r2SCAN predicts that Pb3Cd3(BO3)4 (P63/m, no. 176) has a heat of formation of -1.93 eV per atom. r2SCAN+rVV10 gives CsTl2SeF (P21/m, no. 11) an effective electron mass in the b direction of 0.20 m₀, a conduction-band effective mass at 2° from the a axis of 0.22 m₀ and a m_e* (2° from c*) of 1.3 m₀. r2SCAN predicts that TaMo3BeB3 (Amm2, no. 38) has a shortest B–B distance of 1.88 Å, a shortest Be–B bond length of 1.93 Å, a shortest Mo–B bond length of 2.34 Å and a shortest Ta–B bond length of 2.35 Å. r2SCAN gives Y6Fe2Cu (Immm) an Y 4d PDOS at E_F (states/eV/Y atom) of 0.99, a Fe 3d PDOS at E_F (states/eV/Fe atom) of 0.67 and a Cu 3d PDOS at E_F (states/eV/Cu atom) of 0.16. r2SCAN+U gives Ga2CrMoO6 (C2/c) a magnetic ordering temperature in the mean-field approximation of 87 K and an asymptotic Curie temperature of -94 K. r2SCAN gives Ti2Mn2Ir2GaAl (C222, no. 21) an average Bader volume of Ti of 9.6 Å3, an average Bader volume of Mn of 12.7 Å3, an average Bader volume of Ir of 25.2 Å3, an average Bader volume of Ga of 13.5 Å3 and an average Bader volume of Al of 6.9 Å3. r2SCAN predicts that Na3Mn2ThSe6 (C2/m) has a m(Mn) of 4.26 Bohr magnetons and a m(Th) of 0.05 Bohr magnetons. r2SCAN gives V5MoFe4 (P4/mmm, no. 123) a wavelength of the reflectance dip of 670 nm and a reflectivity at the dip wavelength of 53 %. r2SCAN gives Li2CuSn2 (I41/amd) an ε″ (interband, 0.5 eV) of 75, an ε″ (interband, 0.75 eV) of 27, an ε″ (interband, 1 eV) of 9.1, an ε″ (interband, 1.25 eV) of 4.8, an ε″ (interband, 1.5 eV) of 3.8 and an ε″ (interband, 2 eV) of 6.1. r2SCAN gives Nb2IrGa3 (P63/mmc) a CIE L* of 76, a CIELAB red-green coordinate a* of 2, a color parameter b* of 0.00 and a CIELAB chroma C* of 2. HSE06 predicts that ZrP2O7 (zirconium(IV) pyrophosphate) (P21/c, no. 14) has a theoretical min. direct gap of 6.36 eV and a theoretical E_gap with SO coupling of 6.33 eV. r2SCAN+rVV10 gives RbK(OH)Br (P21/m, no. 11) an n-type DOS effective mass of 0.41 m₀, an effective density of states for electrons at room temperature of 6.6e+18 per cm³, an energy separation between the two lowest conduction bands of 1.58 eV, a valence-band hole effective mass of 20 m₀, a valence band DOS mass of 26 m₀ and a N_V (300 K) of 3.3e+21 per cm³. r2SCAN predicts that Sr2PdPt3In4 (P-4m2, no. 115) has a Sr-site V_zz of -0.96 ×10²¹ V/m², a Sr-site field-gradient asymmetry parameter of 0.84, an abs(C_Q) for Sr of 7.07 MHz, a highest NQR transition frequency for Sr of 1.11 MHz, a Pd-site V_zz of 8.06 ×10²¹ V/m² and a Pd-site field-gradient asymmetry parameter of 0.00. r2SCAN gives Ba2Ga3Ge (Fmmm, no. 69) a shear modulus of 37.7 GPa, a modulus of elasticity of 88.5 GPa, a Poisson's coefficient ν of 0.17, a ρ_calc of 5.44 g/cm^3, a bulk modulus of elasticity of 44.8 GPa and a universal elastic anisotropy (A_U) of 0.17. r2SCAN + SOC gives K2SnAs2Se6 (P-3, no. 147) an energy separation of the spin-split valence bands of 0.00 meV, a coefficient α of the SOC-induced valence-band spin splitting of 0.00 eV Å, a spin splitting of the conduction band of 0.00 meV and a spin-splitting parameter α of the conduction band of 0.00 eV Å. r2SCAN gives V12FeGa3 (Pmmm, no. 47) a volume scaling exponent of the magnetic moment of 7.83 and a bulk modulus of elasticity of 174 GPa. r2SCAN predicts that ScNiGa4 (Cmcm, no. 63) has a V/N of 15.8 Å³/atom. r2SCAN+U predicts that ZnMnWO6 (P42nm) has an abs(m_spin) on Mn (SOC) of 2.59 Bohr magnetons. HSE06 predicts that C10H16CaCuO10 (P-1) has a theoretical min. direct gap of 4.45 eV. r2SCAN predicts that BaRh2Sn2 (Fddd, no. 70) has a Sn-site V_zz of 22.8 ×10²¹ V/m² and a Sn-site field-gradient asymmetry parameter of 0.46. r2SCAN gives CrMn2Ni9 (P4/mmm, no. 123) a plasma energy ħω_p of 3.77 eV, a r.m.s. Fermi speed of 3.36 ×10⁵ m/s, an electrical resistivity times electron MFP of 13.3 ×10⁻¹⁶ Ω m², a lowest free-carrier plasma energy of 3.35 eV, a maximum plasma frequency of 3.96 eV and a resistivity × MFP along the best axis of 11.8 ×10⁻¹⁶ Ω m². r2SCAN predicts that La4PtO7 (C2/m) has an n-type DOS effective mass of 1.7 m₀, an effective density of states for electrons at room temperature of 5.5e+19 per cm³, an energy separation between the two lowest conduction bands of 2.78 eV, a valence-band hole effective mass of 1.8 m₀, a valence band DOS mass of 5.6 m₀ and a N_V (300 K) of 3.3e+20 per cm³. r2SCAN+U shifted to the HSE06 gap gives TiP3O9 (titanium metaphosphate) (Cc, no. 9) a threshold energy for direct absorption of 1 per micrometer of 3.24 eV, a theoretical absorption onset relative to the band gap of 0.13 eV, a threshold energy for direct absorption of 10 per micrometer of 6.43 eV, a direct-transition absorption coefficient α(589 nm) of 0.00 per μm and a η_max of an ideal 0.5 μm thick solar cell (direct transitions only) of 1.1 %. r2SCAN gives KAc2(IO6)(O2) (P2/m, no. 10) a valence-band separation E_v1 − E_v2 of 0.28 eV. r2SCAN gives the 99Ru Mössbauer spectrum of RbKRuF6 (P312) a Ru isomer shift relative to Ru metal of -0.33 mm/s, an e²qQ for Ru of 1.97 mm/s, a Ru-site V_zz of 25.4 ×10²¹ V/m² and a Ru-site field-gradient asymmetry parameter of 0.07. r2SCAN+rVV10 gives CsCeZnS3 (Cmcm, no. 63) an occupied Zn 3d band center relative to the valence band maximum of -7.87 eV, a S 3p orbital occupancy per atom of 4.9 and an occupied S 3p band center relative to the valence band maximum of -3.34 eV. r2SCAN predicts that NbRuGa (P63/mmc) has a bulk resistivity times mean free path along the axis where the product is largest of 10.6 ×10⁻¹⁶ Ω m². r2SCAN+rVV10 predicts that CaSnGeCl6 (P42nm, no. 102) has an energy above hull (E_hull) of 69 meV/atom, an E_coh per atom of 3.55 eV per atom, a ρ_calc of 2.89 g/cm^3 and a spin-orbit-corrected formation energy per atom of -1.589 eV per atom. HSE06 + SOC predicts that Ba4Bi2O (I4mm, no. 107) has an effective mass of electrons of 0.21 m₀. r2SCAN+U predicts that LiMgMoF6 (P-31c, no. 163) has a V/N of 11.1 Å³/atom. r2SCAN+rVV10 gives Ag2Sc2USe6 (C2/m, no. 12) an average Bader volume of Ag of 19.7 Å3, an average Bader volume of Sc of 10.8 Å3, an average Bader volume of U of 20.1 Å3 and an average Bader volume of Se of 31.3 Å3. r2SCAN gives SrLaPt2P2 (P63/mmc, no. 194) a Fermi-level DOS including spin-orbit effects of 0.22 per eV per atom.